We ran DFT (LDA) on a sheet of CrClBr2 [C2/m] (layer number N = 1) and found that its largest single-site spin moment (m_max) is 3.017 μB.
We ran HSE12s on the Ba2NbN3(001) surface [C2/c] (film thickness 19.7 Å) and found that its calculated lowest direct bandgap is 2.889 eV.
When molybdenum replacing silver in AgGaTe2 [I-42d] (1/8 substitution) is calculated with r2SCAN+rVV10, the substitution energy E_sub is 3.1 eV.
We ran DFT (r2SCAN) on the Ag8Sb(100) surface [I4/mmm] (film thickness 8.7 Å) and found that its DOS within ~0.2 eV of EF is 0.266 states/eV per atom.
We ran PBEsol+D3 on chlorine replacing tellurium in a sheet of Si2Te (1/8 substitution) (remark: doubtful) and found that its WF is 3.9 eV.
When a neutral I vacancy (site 1 of 3) in CsTaI6 [C2/c] (32-atom cell) is calculated with DFT (r2SCAN), the net magnetic moment of the simulation cell (spin only) is 1 μB and the largest single-site spin moment (m_max) is 0.660 μB.
We ran r2SCAN+SOC on germanium replacing antimony (site 4 of 7) in InGa5AlSb7 [Cm] (1/21 substitution) (remark: doubtful: it includes the strain energy of another functional's geometry) and found that its substitution energy E_sub is 0.6 eV.
We ran r2SCAN+D3(BJ) on Cr2Te2BrI [Pmm2] and found that its total magnetic moment per atom is 1.0 μB/atom.